Computed values

Within r²SCAN, PdCuAl₂ (Fm-3m, cubic) is found to have a rigidity modulus of 53 GPa and a Young's modulus of 143 GPa.

LiBa3SbO6 (R-3c) was studied in r²SCAN, where its calculated density equals 5.96 g/cm3, its E_compound − E_competing phases equals -61 meV atom⁻¹ and its cohesive energy per atom equals 5.00 eV per atom.

A (0001)-oriented surface of Ti₁₂Ta₈PdPt₂Au₉C₁₆ (P-3m1, trigonal) (slab: large) was studied in BEEF-vdW, on RPBE's structures, where its E_ads(H) from BEEF-vdW equals 0.02 eV, its adsorption energy ΔE_ads of OH calculated with the BEEF-vdW functional equals 0.71 eV and its ΔE_H* − ΔE_OH* (BEEF-vdW) equals -0.69 eV.

BiAl₃Te₆ (C2/m, monoclinic) was studied in r²SCAN+rVV10, where its volume per atom equals 33.3 Å^3/atom.

Within r²SCAN+rVV10, HgCdPd₄Te₁₂ (P-1, triclinic) is found to have a rigidity modulus of 22 GPa and a Young's modulus of 59 GPa.

Sc3CO2 (C2/c) was studied in r²SCAN, where its net spin moment equals 0.00 μB per atom.

Zr₄As₅ (P-3m1, trigonal) was studied in r²SCAN, where its weighted surface energy of the Wulff shape equals 0.59 J/m², its proportion of the equilibrium particle surface occupied by the dominant facet type equals 63 %, its flatness of the Wulff polyhedron equals 3.09, its degree of elongation of the equilibrium particle shape equals 1, its sphericity of the Wulff shape equals 0.71 and its E_form (5 nm NP) equals -0.969 eV per atom.

Cs₃SbO₄ (Pnma, orthorhombic) was studied in r²SCAN+rVV10, where its rigidity modulus equals 12 GPa and its Young's modulus equals 32 GPa.

Within band alignment in G0W0 (on r²SCAN's bands), a (0001)-oriented surface of CsGa(SeO₄)₂ (R-3, rhombohedral) is found to have an ionisation energy of the most stable surface (G₀W₀) of 7.87 eV and a depth of the G0W0 conduction band minimum below the vacuum level at the most stable surface of 1.19 eV.

Within r²SCAN, LiPrCo₂₆Ni₁₄Al₄B₁₂ (R3m, rhombohedral) (remark: 4f moments left out) is found to have a net spin moment of 0.68 μB per atom.

Within GW (G0W0@r²SCAN), ZnPt3O6 (Cmmm) (start: r²SCAN) is found to have a computed Eg of 1.18 eV.

Rb₂TlPt₃Ir₃B₇N₇Te₁₂ (P3, trigonal) was studied in r²SCAN+rVV10, where its volume per atom equals 22.9 Å^3/atom.

A (213)-oriented surface of TiVAl₂ (I4/mmm, tetragonal) was studied in r²SCAN, where its electron work function equals 4.05 eV.

Within r²SCAN, Pd2CuB (Cmcm) is found to have a calculated density of 9.76 g/cm3, an E_compound − E_competing phases of 65 meV atom⁻¹, a cohesive energy per atom of 4.71 eV per atom and a DOS at the Fermi level of 0.28 per eV per atom.

Within r²SCAN+rVV10, Zn₃BeTe₄ (I-42m, tetragonal) is found to have a B0 of 54 GPa.

Within r²SCAN, MgMoO₄ (magnesium molybdate) (P-1, triclinic) is found to have a B0 of 15 GPa.

Cs10LiBiCu4Nb4Te20 (C2) was studied in r²SCAN+rVV10, where its computed Eg equals 0.42 eV.

Within r²SCAN+rVV10, a neutral missing Cu atom in PdCu₂Be₆ (I4/mmm, tetragonal) is found to have a ΔM_tot per vacancy of 0.00 μB.

Within r²SCAN+rVV10, CsNaSiAs₂ (Cmme, orthorhombic) is found to have an E_f of -0.56 eV per atom.

Within r²SCAN, KSr₂NClF (P3m1, trigonal) is found to have an E_f of -2.09 eV per atom.

Within r²SCAN, PdCu₃N (copper palladium nitride) (Pm-3m, cubic) is found to have an E_f of 0.06 eV per atom.

Within GGA-PBEsol, RbNaDy₂O₄ (P6₃/mmc, hexagonal) is found to have a B0 of 86 GPa.

Within r²SCAN+rVV10, Sc₂Ni₃ZnSb₃ (P3m1, trigonal) is found to have a calculated density of 7.11 g/cm3, a cohesive energy per atom of 4.39 eV per atom and a DOS at the Fermi level of 0.229 per eV per atom.

Within GGA-PBEsol, NaCeZr₂N₄ (R-3m, rhombohedral) is found to have a rigidity modulus of 80 GPa and a Young's modulus of 199 GPa.